Simulation summary

With HISS + transition-state theory with r2SCAN prefactors, we obtain for hydrogen interstitial defect in amorphous In-Ga-Zn oxide of metal composition In:Ga:Zn = 2:1:3 (162-atom sample no. 7) (remark: a learned potential made the glass; the activation energy is too high, to judge by measurements) a log10 of the defect's diffusivity in cm²/s (charge +1, at 100 °C) of -17.8, a log10 of the defect's diffusivity in cm²/s (charge +1, at 200 °C) of -14.5, a log10 of the defect's diffusivity in cm²/s (charge +1, at 300 °C) of -12.2 and a log10 of the defect's diffusivity in cm²/s (charge +1, at 400 °C) of -10.7. With HSE06 + transition-state theory with r2SCAN prefactors, we obtain for oxygen vacancy in amorphous indium–gallium oxide (In:Ga atomic ratio 1:2) (mean over samples) (remark: a learned potential made the glass; not checked against measurements) a log10 of the defect's diffusivity in cm²/s (at 100 °C, Fermi level at the conduction band minimum, with trapping at charge 0) of -21.4. Calculations on hydrogen interstitial defect in amorphous In-Ga-Zn oxide of metal composition In:Ga:Zn = 1:4:1 (174-atom sample no. 5) with DD-PBE0 + transition-state theory with r2SCAN prefactors (remark: a learned potential made the glass; the activation energy is too high, to judge by measurements) yield a log10 of the defect's diffusivity in cm²/s (at 300 °C, Fermi level at the conduction band minimum, with trapping at charge -1) of -13.7. Calculations on amorphous indium tin oxide (In:Sn = 9:1 in atomic ratio) with interstitial hydrogen (mean over samples) with HSE06 (relaxed in HSE06) + transition-state theory with r2SCAN prefactors (remark: a learned potential made the glass; the activation energy is too high, to judge by measurements on In-Ga-Zn oxides) yield a log10 of the defect's diffusivity in cm²/s (at 100 °C, Fermi level at the conduction band minimum, with trapping at charge -1) of -17.3, a log10 of the defect's diffusivity in cm²/s (at 200 °C, Fermi level at the conduction band minimum, with trapping at charge -1) of -13.9, a log10 of the defect's diffusivity in cm²/s (at 300 °C, Fermi level at the conduction band minimum, with trapping at charge -1) of -11.7 and a log10 of the defect's diffusivity in cm²/s (at 400 °C, Fermi level at the conduction band minimum, with trapping at charge -1) of -10.2.